DFT results

With PBEsol+SOC, we obtain for IrRu2 (P-6m2, hexagonal) a theoretical Eg of 0.00 eV.
With PBEsol+D3(BJ), we obtain for GeSe2O8 (C2/m) a harmonic mean of the directional hole effective masses of 3.780 m₀.